First-principles data

Formula	Space group	Case	Method	Result
MnSe2Tl	R-3m, #166	-	r2SCAN	ħω_p (intraband, unscreened) 3.37 eV; smallest principal Drude plasma energy ħω_p 3.26 eV; first (lowest) plasmon energy 17.63 eV; solar absorptance at zero transmittance 58 %; visible light transmission (VLT) through a 10 nm film 53 %; width of the photon-energy range with hyperbolic dispersion 0.00 eV
stibivanite (VSb2O5)	C2/c	-	r2SCAN+U shifted to the HSE06 gap	refractive index n for 589 nm light polarised nearly normal to the b–c plane 2.12; refractive index at 589 nm for light polarized along b 2.15; refractive index at 8° from [001] at a wavelength of 589 nm 2.15
Li2MgPd3O8	R-3m	-	r2SCAN	energy above the convex hull 0.0 meV per atom; atomization energy per atom 4.15 eV atom⁻¹; mass per unit volume 5.29 g/cm³
NaNpGeO5	C2/c	237Np Mössbauer spectrum	r2SCAN	Np isomer shift relative to NpAl2 -38 mm/s
Cr3Fe2MgO8	Cm, #8	-	r2SCAN+U	DOS effective mass m_d* of the conduction band 24 m_0; electron effective density of states (Nc) at room temperature 2.9e+21 cm⁻³; CB1–CB2 separation within the CBM spin channel 0.00 eV; effective mass (holes) 42 m_0; hole density-of-states effective mass 16 m_0; effective density of states in the valence band at room temperature 1.6e+21 cm⁻³
ordered Ba0.5Sr0.5GaSi	P6_3/mmc, #194	-	r2SCAN	theoretical energy gap 0.00 eV
AlO4Ta	Cmmm, #65	-	r2SCAN shifted to the HSE06 gap	n_∞ 2.04; electronic part of the relative permittivity (ε_el) 4.15; refractive index at a wavelength of 589 nm 2.08; long-wavelength refractive-index anisotropy 0.154; refractive-index anisotropy at 589 nm 0.164; constringence 35
KNaTiBr6	P312	-	HSE06	theoretical direct band gap 2.88 eV; theoretical band gap including spin-orbit coupling 2.76 eV
Ag2HO4P	P3_112, #151	-	r2SCAN	DOS effective mass m_d* of the conduction band 0.55 m_0; electron effective density of states (Nc) at room temperature 1e+19 cm⁻³; gap to the next-higher conduction band 1.77 eV; effective mass (holes) 8.0 m_0; hole density-of-states effective mass 14 m_0; effective density of states in the valence band at room temperature 1.3e+21 cm⁻³
Br10ORb3Re2	I4/mmm, #139	-	r2SCAN+rVV10	maximum spin moment within an atomic sphere 1.02 μ_B
C2ClCsN2Ni	I4/mmm, #139	-	r2SCAN shifted to the HSE06 gap	index of refraction at 589 nm for light polarized perpendicular to the c-axis 1.80; refractive index n in the crystallographic c direction at λ = 589 nm 1.78
SrReO2N	Pmma	-	r2SCAN	plasma frequency 4.06 eV; rms band velocity at the Fermi level 5.70 ×10⁵ m/s; λ × ρ_0 17.9 ×10⁻¹⁶ Ω m²; smallest principal plasma frequency 1.85 eV; maximum plasma frequency 5.02 eV; resistivity–mean free path product along the best axis 10.7 ×10⁻¹⁶ Ω m²